Simulation summary

| formula | space group | system | method | remark | result |
|---|---|---|---|---|---|
| Ti6BC3 | Amm2 | on the lattice of Mo6BC3 | DFT-PBEsol | - | DOS near EF (about ±0.2 eV) 0.712 states/eV per atom |
| CuSn2 | Cmmm, No. 65 | - | DFT-PBEsol | - | DOS near EF (about ±0.2 eV) 0.442 states/eV per atom |
| MgZrSb2 | R-3m, No. 166 | - | rSCAN | - | DOS near EF (about ±0.2 eV) 0.291 states/eV per atom; mean Fermi velocity ⟨vF⟩ 5.947 10⁵ m/s |
| CeCo2Ge2 | I4/mmm, No. 139 | - | LDA (VWN) | doubtful | DOS near EF (about ±0.2 eV) 1.586 states/eV per atom |
| TaSTe | P-6m2 | - | r²SCAN+rVV10 | - | DOS near EF (about ±0.2 eV) 1.022 states/eV per atom |
| Sr2HfNbO6 | I4/m, No. 87 | (100)-plane biaxial strain: -1.5% | DFT-r2SCAN | - | DOS near EF (about ±0.2 eV) 0.246 states/eV per atom; ΔE vs. the undeformed cell 6.732 meV per atom; mean biaxial stress (tension positive) -5.335 GPa |
| GeS | P63/mmc, No. 194 | - | DFT-PBE | - | DOS near EF (about ±0.2 eV) 0.126 states/eV per atom |
| TaW | Cmmm, No. 65 | - | DFT (LDA) | - | DOS near EF (about ±0.2 eV) 0.735 states/eV per atom; mean Fermi velocity ⟨vF⟩ 6.525 10⁵ m/s |
| TiSTe | - | freestanding sheet, uniaxial ε = +1% along the shortest lattice translation | DFT-PBE | doubtful | DOS near EF (about ±0.2 eV) 0.340 states/eV per atom |
| NbRu2Ti | Fm-3m | - | PW91 | doubtful | DOS near EF (about ±0.2 eV) 0.893 states/eV per atom |
| Zn2TeS | P4/mmm | - | DFT-PBE | - | DOS near EF (about ±0.2 eV) 0.310 states/eV per atom; mean Fermi velocity ⟨vF⟩ 5.282 10⁵ m/s |
| Na2BaNBr | P4/mmm, No. 123 | (110)-plane biaxial strain: +3% | DFT-PBE | - | DOS near EF (about ±0.2 eV) 0.254 states/eV per atom |